Computed values

Compound, Symmetry, System, Theory, Result
monoclinic hafnium dioxide, P21/c, "Sn_{Hf}-W_{Hf}, charge 0, spin 1, about C1 symmetry, nucleus: O with 1 W at 2.02 Å and 2 Hf at 2.06 to 2.15 Å, 2.02 Å from the atom with the most spin", PBEsol on HSE06 geometries, isotropic ¹⁷O hyperfine constant A_iso -0.16 MHz; ¹⁷O dipolar hyperfine coupling T (A∥ = a_iso + 2T) -2.17 MHz; ¹⁷O quadrupolar coupling constant C_Q -2.15 MHz; net spin within the atom's Voronoi cell 0.061 electrons
monoclinic ZrO2, P21/c, "Nb on Zr's site next to interstitial O, charge -2, spin 1/2, about C1 symmetry, nucleus: O with 2 Zr at 2.03 to 2.13 Å and 1 Nb at 2.06 Å, 2.06 Å from the atom with the most spin", HSE06, isotropic ¹⁷O hyperfine constant A_iso 3.06 MHz; ¹⁷O dipolar hyperfine coupling T (A∥ = a_iso + 2T) -4.18 MHz; ¹⁷O quadrupolar coupling constant C_Q -1.73 MHz; asymmetry parameter η 0.78; net spin within the atom's Voronoi cell 0.037 electrons; p-orbital spin population in the atom's PAW sphere 0.008 electrons